Li2ScBS4 [I-4] by PBEsol → static dielectric constant 8
Cd1 Pb2 S3 [P-3m1, No. 164] by PBEsol (remark: doubtful) → static dielectric constant 78
Cs2 K1 P1 [Fm-3m, No. 225] by PBEsol (remark: doubtful) → static dielectric constant 32
C1 Cd1 N2 [R-3m, No. 166], ε_[11-20] = +1.5%, uniaxial by r2SCAN → static dielectric constant 11